Calculated properties

[r²SCAN] Pr₂ZrS₅ [Pnma, No. 62]: average QTAIM atomic volume of Pr = 18.8 Å³, average QTAIM atomic volume of Zr = 12.6 Å³, average QTAIM atomic volume of S = 25.0 Å³
[r2SCAN+U] SrCu₃Rh₄O₁₂ [Im-3, No. 204]: average QTAIM atomic volume of Sr = 14.0 Å³, average QTAIM atomic volume of Cu = 9.5 Å³, average QTAIM atomic volume of Rh = 10.7 Å³, average QTAIM atomic volume of O = 10.2 Å³